DFT results

Crystal  Symmetry  Functional  Result
Mg₃IrPd₂  No. 123  r2SCAN meta-GGA  nearest neighbours (Mg–Ir) 2.67 Å; nearest neighbours (Mg–Pd) 2.71 Å
Rb3LiCe2O6  C2/m  r2SCAN meta-GGA  nearest neighbours (Ce–O) 2.27 Å; nearest neighbours (Li–O) 2.42 Å; nearest neighbours (Rb–O) 2.82 Å
PdIn₃  No. 63  r2SCAN meta-GGA  nearest neighbours (Pd–In) 2.78 Å
TaFePt6  P4/mmm  r2SCAN meta-GGA  nearest neighbours (Pt–Pt) 2.77 Å; nearest neighbours (Ta–Pt) 2.77 Å; nearest neighbours (Fe–Pt) 2.78 Å
Rb₂KCl₃  No. 71  r2SCAN+rVV10  nearest neighbours (K–Cl) 3.14 Å; nearest neighbours (Rb–Cl) 3.23 Å
C₁₁H₁₇N₅O₅  No. 5  r2SCAN+rVV10  nearest neighbours (H–O) 0.97 Å; nearest neighbours (H–N) 1.01 Å; nearest neighbours (C–H) 1.08 Å; nearest neighbours (C–N) 1.32 Å; nearest neighbours (C–C) 1.39 Å; nearest neighbours (C–O) 1.40 Å
Ca₂AuZn₂  No. 12  r2SCAN meta-GGA  nearest neighbours (Zn–Zn) 2.51 Å; nearest neighbours (Au–Zn) 2.62 Å; nearest neighbours (Ca–Zn) 3.09 Å
FePdIrO6  P-31c  r2SCAN+U  nearest neighbours (Ir–O) 1.94 Å; nearest neighbours (Fe–O) 1.96 Å; nearest neighbours (Pd–O) 2.06 Å
C8H16O6S4Sn  C2/c  r2SCAN+rVV10  nearest neighbours (H–C) 1.09 Å; nearest neighbours (C–O) 1.23 Å; nearest neighbours (O–S) 1.56 Å; nearest neighbours (C–S) 1.78 Å; nearest neighbours (Sn–O) 2.08 Å
Mg₅Zn₂In₄  No. 55  r2SCAN meta-GGA  nearest neighbours (Zn–In) 2.78 Å; nearest neighbours (Mg–Zn) 2.79 Å; nearest neighbours (Mg–In) 3.09 Å
BaMg2PtGa  I4mm  r2SCAN meta-GGA  nearest neighbours (Pt–Ga) 2.56 Å; nearest neighbours (Mg–Pt) 2.75 Å; nearest neighbours (Ba–Ga) 3.46 Å
ScNiPdGa  No. 216  r2SCAN meta-GGA  nearest neighbours (Ni–Ga) 2.68 Å; nearest neighbours (Sc–Ni) 2.68 Å; nearest neighbours (Sc–Pd) 2.68 Å
Co₄RhPt₃  No. 12  r2SCAN meta-GGA  nearest neighbours (Co–Co) 2.40 Å; nearest neighbours (Co–Pt) 2.58 Å; nearest neighbours (Rh–Pt) 2.67 Å
Zr₆AuZn₅  No. 71  r2SCAN meta-GGA  nearest neighbours (Zr–Zn) 2.87 Å; nearest neighbours (Zr–Au) 2.92 Å
PaCuGeO  No. 129  r2SCAN meta-GGA  nearest neighbours (Pa–O) 2.35 Å; nearest neighbours (Cu–Ge) 2.42 Å
Mg₂Au₂Ga₃  No. 12  r2SCAN meta-GGA  nearest neighbours (Ga–Ga) 2.53 Å; nearest neighbours (Au–Ga) 2.58 Å; nearest neighbours (Mg–Au) 2.85 Å